Computed values

Within r2SCAN, a Ga atom (bonded to 4 O; 3.13 Å from the defect) at interstitial H (charge +1; as a hydroxyl; nearest metals Ga at 2.3 Å, Ga at 2.4 Å, Zn at 2.5 Å, Zn at 2.9 Å and Ga at 3.1 Å) in In-Ga-Zn oxide (amorphous, 1:3:2 metal atomic ratio) (remark: such values missed their lab check; a learned potential made the glass; includes a lasting rearrangement of the glass) is found to have a gallium-71 quadrupolar coupling C_Q of -18.7 MHz and a quadrupole asymmetry parameter η of 0.79.
Within ωB97M-V/SMD//B3LYP-D4, the aqueous oxidation of the Si-H bond of SiH2(SiH3)-H (a cluster model of silicon) by H2O2 with F⁻ (3 further explicit waters, etchant at 1 mol/L, its parts already together, an alternative to the lowest path found, multistep oxidation) (remark: this method missed its lab check) is found to have an overall free-energy barrier ΔG‡ (25 °C, largest climb from the reactants or any earlier minimum) of 130.9 kJ mol⁻¹.
A pair made of hafnium-site scandium and oxygen-site fluorine (Sc_Hf–F_O) in monoclinic HfO₂ (charge -1, spin 1/2, on the O site with 3 Hf at a mean 2.08 Å, about C1 symmetry, nucleus: Hf with 7 O at 2.05 to 2.24 Å, 3.39 Å from the atom with the most spin) was studied in DD-PBE0 on HSE06 geometries, where its N↑ − N↓ in the atom's Voronoi cell equals 0.030 electrons.
Hf on Si's site next to S on O's site in α-quartz SiO2 (space group P3221) (in its lowest form at each charge) was studied in r2SCAN (remark: not checked against measurements), where its trap level Et − Ev (+1/0) equals 1.34 eV, its linear pressure coefficient of ε(+1/0) − E_VBM equals 97 meV/GPa and its rate of change with pressure of EC − ET for the (+1/0) level equals -4 meV/GPa.
An ordered monolayer of the silanetriol C8H20O3Si (O-H* + R-Si(OH)3 → O-Si(OH)2R* + H2O, R = octyl) on hydroxylated rutile SnO2(110), with 4.7 terminal OH and 4.7 bridging OH per nm² (3.11 molecules/nm², 2 per cell) was studied in optB88-vdW on rev-vdW-DF2 geometries (remark: this kind of calculation missed its lab check; sensitive to the slab's thickness; such changes were mostly too negative; the silanes aren't cross-linked), where its ΔWF upon coating (vacuum-level offset, band bending not included) equals 0.22 eV.
Within r2SCAN+rVV10, rock salt ZnO with Sc on 8.33% of the cation sites and compensating vacancies on 4.17% of the cation sites (stress-free, one quasi-random Zn42Sc4O48 cell) is found to have a unit-cell edge length a of 4.268 angstrom.
Within one-shot HSE06 on r2SCAN+rVV10 orbitals and geometries, a polar o-phase (Pca21) ZrO₂ (010) film with 6 layers of metal ions and vacuum on both sides (polar c axis, 2×1 surface cell (54 Å²), unpassivated, 2 Al_Zr + 1 V_O per cell, Al in the surface cation layer) (remark: not checked against measurements) is found to have an Al solution energy referenced to α-Al2O3 and m-ZrO₂ of 0.163 eV per Al.
a single Ag atom inserted into an amorphous SiCN:H network with 21 at.% H (q = 0, ensemble mean over amorphous models, lowest-energy site in each) was studied in r2SCAN (remark: this method missed its lab check; the glass is a bond-switching model; charge or spin leaves the guest in some cells; the guest binds to a flaw of the glass in some cells), where its nearest-neighbor distance of Ag equals 1.94 angstrom.
An In atom (neighbours O at 2.09, 2.09, 2.12, 2.18, 2.32 and 2.35 Å; nearest metal Ga at 3.03 Å; 2.92 Å from the defect) at interstitial H (charge +1; as a hydroxyl; nearest metals In at 2.8 Å, In at 2.9 Å, In at 2.9 Å, In at 3.0 Å and In at 3.0 Å) in amorphous In-Ga-Zn oxide (In:Ga:Zn = 10:1:1) was studied in LAK on r2SCAN geometries (remark: such values missed their lab check, which had only other elements; a learned potential made the glass; includes a lasting rearrangement of the glass), where its ¹¹⁵In nuclear quadrupole coupling constant (C_Q) equals -135 MHz and its quadrupole asymmetry parameter η equals 0.77.
Ti-substituted Pca2₁ Hf₀.₂₅Zr₀.₇₅O₂, 3.12% of cation sites (unstressed, one Zr₂₄Hf₇TiO₆₄ SQS, uniform polarization inversion, polar → tetragonal → reversed polar) was studied in PBEsol (remark: the same calculation in r2SCAN+rVV10 missed its lab check; real films switch at far lower fields), where its intrinsic coercive field from the maximum slope of the switching path, forward equals 11.6 MV/cm and its intrinsic Ec from the steepest slope of the path (backward) equals 11.2 MV/cm.
An O atom (bonded to 1 In, 1 Ga and 1 Zn at 1.82 to 2.06 Å) (the 2nd highest in coupling of 3 such) in In-Ga-Zn oxide (amorphous, 1:3:6 metal atomic ratio) (non-defective cell, melt-quench realization 7) was studied in HSE06 on r2SCAN geometries (remark: such values missed their lab check; a learned potential made the glass), where its ¹⁷O quadrupole coupling constant (C_Q) equals 5.66 MHz.
Within HISS, germanium-site tantalum (Ta_Ge) in rutile GeO₂ (net magnetization 0 μB (q = +1), 1 μB (q = 0)) (remark: such values missed their lab check) is found to have an E_opt (vertical), electron photoionization to the conduction band from charge 0 of 1.69 eV and a vertical transition energy for radiative hole capture, initial charge state 0 of 3.35 eV.
Within r2SCAN+rVV10, the band of the rock of SiH3 bonded to Si (mixed with the motion of the slab's own bonds; 2 modes per cell) at the reacting site after the step SiH3CH3(g) → SiH3* + CH3* (at two bonded surface atoms (bare Si and bare Si)) on (110)-oriented silicon with hydrogen surface termination outside the reaction site (1.3 nm² supercell) (remark: not checked against measurements; the product may have lower forms) is found to have an IR intensity per cell with the field normal to the surface of 1.0 km/mol.
P42/nmc-phase HfO₂ whose cation sites are 12.5% Y and whose O sites are 3.12% vacant, the vacancies compensating the dopant (εxx = εyy = -2% referred to the polar phase's (001) plane, this phase's own lowest-energy orientation, one SQS realization, Hf₂₈Y₄O₆₂) was studied in r2SCAN+rVV10 (remark: the tetragonal cell is distorted, and is tetragonal only on average), where its crystallographic density equals 10.005 g/cm3 and its effective infrared-active mode frequency equals 249 cm^-1.
Within PBEsol on HSE06 geometries, La on Zr's site next to W on Hf's site in HfZrO4 (space group Pc) (polar orthorhombic phase, Hf and Zr in alternate (001) planes, charge -2, spin 3/2, about C1 symmetry, nucleus: Hf with 7 O at 2.04 to 2.25 Å, 3.41 Å from the atom with the most spin) is found to have a N↑ − N↓ in the atom's Voronoi cell of 0.016 electrons.
Within PBEsol on HSE06 geometries, titanium-site osmium (Os_Ti) in tetragonal SrTiO₃ (charge +2, spin 1, about C1 symmetry, nucleus: Os with 6 O at 1.87 to 1.96 Å, part of the defect and with the most spin) (remark: transition-metal guests' couplings missed their lab check; much of the isotropic part may be the PAW potential's error; the PAW potential made test molecules' isotropic parts too large; some of the distortion may be the host's own; the orbital term is left out, and may be large; the isotropic part lacks core polarization) is found to have an isotropic part of the ¹⁸⁹Os hyperfine tensor of -195 MHz.
a missing In atom near the Al₂O₃/InP(001) interface, In-terminated on the InP side (0.2 Å deep in InP, measured from interface 1 (upper cation-terminated (001) face of InP against Al₂O₃), 3 O + 2 P neighbours) was studied in HSE06 (remark: one site in one model; the defect moves or rebonds away from this site; includes a wider rearrangement of the stack; not converged with the cell's size; this method missed its lab check; includes rebonding), where its ΔQ (+1/-3) equals 32.9 amu^½ Å.
An O atom (bonded to 1 Hf at 1.98 Å and 1 Zr at 1.99 Å with an angle of 153°; 2.8 Å from the defect's centre; 4.2 Å into the orthorhombic Hf0.5Zr0.5O2 from the electrode's outer plane that the polarization points away from) at N on O's site (1.8 Å into the orthorhombic Hf0.5Zr0.5O2 from the electrode's outer plane that the polarization points away from) in a stack of orthorhombic Hf₀.₅Zr₀.₅O₂ sandwiched between W(001) electrodes was studied in LAK ΔSCF on r2SCAN geometries (remark: atoms' shifts narrowly missed their lab check; one small model of the interface; the shift's zero is unsure by a few tenths of an eV), where its oxygen 1s binding-energy shift relative to the mean line of defect-free orthorhombic Hf₀.₅Zr₀.₅O₂ atoms 3 to 5.5 Å from the metal equals -0.91 eV.
the transition state of the gas-phase reaction HfCpCl3 + cyclo[CH2SiH2CH2SiH2] → Hf(CH2SiH2CH2SiH2(cyclo[CHCHCHCHCH]))Cl3 (singlet path; second reactant: a molecular model of a carbosilane ring of two Si; surface modeled: a low-k organosilicate) was studied in ωB97X-D3(BJ) (remark: another of the model's groups binds in the highest saddle, which may lie too low), where its Mayer bond index for the forming Hf-C bond equals 0.51.
CFO(ads) on O-precovered Ru(0001) with an O areal density of 9.8 × 10^14 cm⁻² (1.02 nm² surface supercell) was studied in RPBE//rev-vdW-DF2 (remark: the same calculation in rev-vdW-DF2 missed its lab check on clean surfaces; an adsorbed state may be short-lived), where its adsorption energy difference from the bare surface (positive if weaker) equals 0.84 eV.
An O atom (bonded to 3 In; to 2 In and 1 Zn without the defect; 2.02 Å from the defect) at interstitial H (charge +1; as a hydroxyl; nearest metals In at 2.6 Å, Zn at 2.6 Å, In at 2.7 Å, In at 2.7 Å and In at 3.0 Å) in non-crystalline In-Zn oxide of metal composition In:Zn = 2:1 was studied in HSE06 on r2SCAN geometries (remark: such values missed their lab check; a learned potential made the glass; includes a lasting rearrangement of the glass), where its ¹⁷O quadrupole coupling constant (C_Q) equals 3.72 MHz.
The etch step F2(g) → F (on a further Ge) + F (on a further Ge), with the surface's Ge-H parted, and Ge-H and H-F formed (the first reaction of F2 near the Ge-Ge back bond of (*Ge)GeF3; once the site has reacted with 2 HF) on Ge(111) with a monolayer of H (one on each outermost Ge atom) (1.25 nm² supercell) was studied in r2SCAN+rVV10 (remark: its k-points omit Γ, so the gap may be too wide), where its computed HOMO–LUMO gap of the thin slab before the step, including surface states equals 1.46 eV and its computed gap between the highest occupied and lowest unoccupied levels of the thin slab with adsorbed products, including surface states equals 0.97 eV.
Within r2SCAN+rVV10, a C atom (in C12H29N3Ta; bonded to N and 3 C) of the adsorbed product of the step O-H* + Ta(NtBu)(NEt2)3 → O-Ta(NtBu)(NEt2)2* + HNEt2 on Ta₂O₅ (amorphous, 4.7 surface OH per nm²) (0.79 nm⁻² coverage) (remark: one small patch, and a learned potential made the glass; the surface is metastable, as it has a lower form; the product may have lower forms) is found to have a bond length d(C-N) of 1.44 angstrom, a shortest C-C bond distance of 1.53 angstrom, a maximum C–C bond length of 1.54 angstrom and a height h above the top non-H atom of the adsorbate-free slab of 0.3 angstrom.
Be on C's site next to Sn on C's site in C (space group Fd-3m) (charge +1, spin 1/2, about Cs symmetry, nucleus: C with 4 C at 1.52 to 1.55 Å, 2.37 Å from the atom with the most spin, mean of 4 alike) was studied in r2SCAN on HSE06 geometries, where its N↑ − N↓ in the atom's Voronoi cell equals 0.019 electrons.